Calculated properties

- gas-phase dissociative ionization e⁻ + NMe3 → NMe2⁺ (rearranged) + CH3 + 2 e⁻, parent molecule: trimethylamine: CCSD(T)//ωB97X-D3(BJ) thermochemical threshold energy at 0 K 9.03 eV
- H-passivated GaN(0001), except at the reaction site, reaction B(C2H5)3(g) + NH2* → NH(B(C2H5)2)* + C2H6(g) (exchange with a surface group; the two bonds swap partners) at a surface Ga atom, three out of four top-layer atoms carry H, as does an Ga next to the site, 1.05 nm² simulation cell: ωB97M-V//r²SCAN+rVV10 (remark: not checked against measurements; the surface rearranged as it relaxed) activation barrier (from an intermediate) 1.88 eV, transition-state energy (relative to the separated reactants) -0.25 eV, reverse barrier (from the adsorbed products) 1.43 eV
- single NO molecule + free-standing graphene with a 6-atom, single-hexagon pore: r²SCAN+rVV10 (remark: r2SCAN+rVV10 missed its lab check on the few such cases measured; one such state, which may not be the lowest) energy relative to the free gas (dissociated and chemisorbed) -7.61 eV
- RuSi in Pm-3m, Ga migration by the interstitial mechanism: RPBE on r²SCAN geometries (remark: not checked against measurements) energy of the true interstitial above the lowest form, where it takes a host atom's site 1.26 eV
- gaseous Mo(vtms)(CO)4, name: tetracarbonyl(vinyltrimethylsilane)molybdenum: PBE0-D3(BJ)//ωB97X-D3(BJ) (remark: not checked against measurements) anion vertical detachment energy 2.17 eV
- gas-phase reaction TaClF$_4$ + HCl → TaCl$_2$F$_3$ + HF: ωB97M-V//ωB97X-D3(BJ) Eckart tunneling factor at the highest transition state (100 °C) 1, Eckart tunneling factor at the highest transition state (200 °C) 1, Eckart tunneling factor at the highest transition state (300 °C) 1, Eckart tunneling factor at the highest transition state (400 °C) 1
- CH$_3$CCH$_2$* → CH$_3$CCH* + H* on the Si/Ti-terminated C54-TiSi$_2$(131) surface (lattice parameters a < b < c): RPBE//rev-vdW-DF2 activation barrier from the adsorbed reactant 0.24 eV
- cubic gallium phosphide, vacancy-S pair (V$_{Ga}$–S$_{P}$), charge q = 0, electron spin 1, symmetry ≈ C_3v: DD-PBE0 on HSE06 geometries net spin on all the Ga atoms 0.19 electrons, net spin on all the P atoms 1.80 electrons, net spin on all the S atoms 0.01 electrons